Calculated properties

bare monoclinic HfO2(-111), surface O atom (bonded to 3 Hf, and to Zn of the adsorbate; 0.6 Å below the adsorbate-free surface's top heavy atom) beside intact adsorbed ZnEt2, coverage 0.76 per nm² | PBEsol ΔSCF on r2SCAN+rVV10 geometries (remark: its lab check passed, but had no case like this) | oxygen 1s ionisation energy referred to the adsorbate-free surface's vacuum level after calibration against a single measured line 535.32 eV | EB(O 1s) − EB(substrate O 1s) -0.33 eV
monoclinic (P21/c) ZrO2 with Sc on 6.25% of the cation sites and V on 6.25% of the cation sites, stress-free, one quasi-random Zr28Sc2V2O64 cell | DFT (LDA) (remark: not checked against measurements) | computed E_gap (counting any defect levels) 1.74 eV
W_5 cluster adsorbed on Ti(0001), lowest form found, unreacted with the surface | DFT (PBEsol) (remark: the same calculation in r2SCAN+rVV10 missed its lab check; includes a change of the slab's own moment; the program warned about an electronic state; the slab's magnetism may be an artefact) | binding energy per atom relative to isolated adatoms (positive = bound) 0.94 eV | single-atom removal energy, referenced to an isolated adatom on the surface 1.11 eV
isolated system of one neutral hydrogen atom and one neutral argon atom, lowest electronic state found, relative to the separate atoms | scalar-relativistic Hartree-Fock (remark: not checked against measurements) | interaction energy at a separation of 2 Å 0.586 eV | interaction energy at a separation of 2.2 Å 0.337 eV | interaction energy at a separation of 2.4 Å 0.191 eV | interaction energy at a separation of 2.6 Å 0.106 eV
Cl/NiAl(110) with 1.1 Cl atoms nm⁻² adsorbed on the originally clean surface, 0.92 nm² cell | RPBE//r2SCAN+rVV10 (remark: r2SCAN+rVV10 missed its lab check on level shifts) | work function (WF) 4.58 eV | modification-induced work function change, ΔΦ -0.04 eV
Mo(110), with half a layer of O in threefold hollows (2×1), C atom (bonded to O and Ru, and to 3 Mo of the surface) of intact adsorbed RuCpEt(CO)2, coverage 0.89 per nm² | r2SCAN ΔSCF on r2SCAN+rVV10 geometries (remark: not checked against measurements) | core-level C 1s binding-energy shift (relative to C bonded to O and Ru in gaseous RuCpEt(CO)2, after adding the adsorbate-free surface's work function) -2.41 eV | initial-state part of the C 1s shift (relative to C bonded to O and Ru in gaseous RuCpEt(CO)2, after adding the adsorbate-free surface's work function) 0.97 eV | final-state (screening) part of the C 1s shift (relative to C bonded to O and Ru in gaseous RuCpEt(CO)2, after adding the adsorbate-free surface's work function) -3.38 eV
fluorine-terminated silicon (110) with one Si-F bond per top-layer atom, etch step (*Si)SiF3 → *SiF + SiF2(g) (SiF2 leaving; once the site has reacted with 2 F2), 1.25 nm² cell | transition-state theory on HSE06-D3(BJ)//r2SCAN+rVV10 (remark: r2SCAN+rVV10 missed its lab check on barriers) | log₁₀[k(25 °C)/s⁻¹] for the barrier-crossing step -13.3 | log₁₀[k(250 °C)/s⁻¹] for the barrier-crossing step -2.0 | log₁₀[k(600 °C)/s⁻¹] for the barrier-crossing step 4.1
transition state 2 for aqueous-phase rupture of the Si–N bond by HF plus H3O⁺ in a Si(CH2SiH3)(OH)2-NHSiH3 cluster representing SiCN, 3 further explicit waters, etchant at 1 mol/L, its parts already together, associative path; at this point: Si-N breaks | B3LYP-D4/C-PCM | Si(central)–N(leaving) bond length 2.804 angstrom | abs(ν_imag) 39 1/cm
a-Al2O3 (7.2 OH/nm²), octylphosphonic acid adsorbed, 2.22 nm² cell | rev-vdW-DF2//r2SCAN+rVV10 (remark: not checked against measurements; includes a surface proton's move; one patch of a glass that a learned potential made; the slab has a lower form) | molecular adsorption energy, E(surface + molecule) − E(surface) − E(molecule) -2.66 eV
vanadium trialuminide (I4/mmm), (100) surface plane, axes: 3.8 × 3.8 × 8.3 Å | RPBE//rev-vdW-DF2 (remark: not checked against measurements) | surface formation energy 1.75 J m⁻²
neutral complex [Zn(C2H3O2)(OH)(H2O)3] in water, trigonal bipyramidal, singlet, ligand bound by 1 carboxyl O; ligand, in any protonation state: acetate | ωB97M-V/SMD//B3LYP-D4 with no outer waters | energy of the highest occupied molecular orbital -10.162 eV | ε_LUMO (orbital may be diffuse) 0.540 eV | continuum solvation energy -144.6 kJ/mol | total dipole μ_tot 2.78 D
slab model of the orthorhombic Pca21 ZrO2 (101) surface (free-standing, 12 cation layers), polar axis c, with 1 × (OH⁻ added on the positive face and H⁺ added on the negative face) per 37 Å² cell | r2SCAN+rVV10 (remark: not checked against measurements) | surface stress fxx (x along the 5.06 Å cell edge, tensile > 0) 0.66 N/m | surface stress perpendicular to the 5.06 Å cell edge (tensile positive) 5.17 N/m | abs. shear surface stress (along the 5.06 Å cell axis) 1.34 N/m
elementary step CH3N(CH)CH3* + O* → CH3N(C)CH3* + OH* on W(110) | harmonic transition-state theory on rev-vdW-DF2 (remark: this method missed its lab check on barriers) | log10 of the forward rate constant in s⁻¹ at 200 °C, per site at unit coverages 1.6 | log10 of the forward rate constant in s⁻¹ at 300 °C, per site at unit coverages 3.6 | log10 of the forward rate constant in s⁻¹ at 400 °C, per site at unit coverages 5.1 | log₁₀(k_−1/s⁻¹), reverse step, per site with θ = 1 for each reacting adsorbate, T = 300 °C 9.5
a shorted capacitor of wurtzite Al0.67Sc0.33N (0001) between Ru(0001) electrodes, 8 cation planes thick, ordered alloy with zigzag chains of the rarer cation, hcp Ru strained to fit the film, abrupt single-domain model | LDA on r2SCAN+rVV10 geometries (remark: the same calculation in r2SCAN+rVV10 missed its lab check; includes any change in the interface's bonding) | ferroelectric modulation of the electron barrier height (polarisation away from minus towards the electrode) -0.29 eV
2H-tungsten diselenide (P63/mmc), Bi_{W} | r2SCAN+rVV10 with HSE06 band edges (remark: a lower state may be missing; such peaks were too low in GaN; this method missed its lab check on levels) | PL band maximum ħω_max for radiative capture of a CBM electron in charge state 0 0.93 eV
rutile TiO2 supercell (8 formula units) containing 1 oxygen vacancy and 2 Al substituting for Ti, lowest arrangement found, (101) film clamped to the lattice of MoO2, space group P1 | r2SCAN+rVV10 (remark: not checked against measurements) | ECoN(Ti) 4.9 | maximum atomic displacement of Ti relative to its ideal position 0.49 angstrom | maximum atomic displacement of O relative to its ideal position 0.29 angstrom
4H-SiC(0001), with one H on each top Si atom, after adsorbing 6.1 O per nm², 0.98 nm² cell | r2SCAN+rVV10 (remark: a rebuilt layer, which a real surface needn't reach; from a provisional projection; on the hexagonally stacked one of this polytype's two terraces; this coverage is unstable against its neighbours, or a lower structure was missed) | bond-averaged O–Si ICOHP for added O with 2-fold Si coordination and at least one bonded Si more than 0.6 Å above it -8.88 eV | mean ICOBI per O–Si bond for added O coordinated to 2 Si and lying more than 0.6 Å below at least one of them 0.74
BHOC(CF3)(CHC(CF3)(O)) adsorbed on Rh(111) | rev-vdW-DF2 | maximum O-C bond length within the adsorbate 1.41 angstrom | d_max(C-C) within the adsorbate 1.53 angstrom | maximum C-F bond length within the adsorbate 1.36 angstrom
inward diffusion of F at the Si-terminated TaSi2(10-12) surface, 1.0 F atoms/nm², from its most stable site up to 2.15 Å deep to that 2.15 to 4.3 Å deep | RPBE on rescaled rev-vdW-DF2 geometries (remark: not checked against measurements; a host atom moved far off its site; the saddle leads to a state with a displaced host atom) | overall classical barrier height (ZPE excluded) 1.15 eV
ruthenium monosilicide (Pm-3m), V_{Si} | DFT (r2SCAN) | Ω_rel (supercell size: 216 sites) -6.5 Å3 | d_min(vacancy–Ru) 2.58 angstrom
Ru at the coincidence interface of Cu(111) with O-terminated α-quartz SiO2(0001), one solute atom per 0.66 nm², matched at 4:1 surface cells, rotated by 0°, SiO2 strained by 2.8% and 2.8% | DFT (r2SCAN) (remark: not checked against measurements; an idealized interface, with no sites tried inside the SiO2) | segregation energy at the preferred site with respect to the substitutional position in bulk Cu (negative = exothermic) -0.10 eV
amorphous InGaZnO4 of low density (5.24 g/cm³), Zn atom (neighbours O at 1.94, 1.95, 1.98 and 2.17 Å; nearest metal In at 3.10 Å; 2.6 Å from the defect) at interstitial H (charge +1; as a hydroxyl; nearest metals Ga at 2.5 Å, Ga at 2.6 Å, Zn at 2.6 Å, In at 2.7 Å and Ga at 2.9 Å) | HSE06 on r2SCAN geometries (remark: such values missed their lab check; a learned potential made the glass) | ⁶⁷Zn quadrupolar coupling constant C_Q 20.2 MHz | quadrupolar asymmetry parameter ηQ 0.44
pseudomorphic Mo/Pd(100) | r2SCAN+rVV10 | in-plane biaxial strain relative to the film's own bulk bcc (100) (positive = tensile) -12.5 % | lattice mismatch strain of the film against fcc (100) at the same volume per atom (positive if the film is stretched) -1.8 %
ruthenium (P63/mmc), freestanding (0001) thin film (t = 0.64 nm), 3 atomic layers, with 7.9 F atoms/nm² adsorbed in an ordered layer on the top face | PBEsol on rescaled r2SCAN geometries | DOS at EF per conductor atom 0.738 states/(eV atom)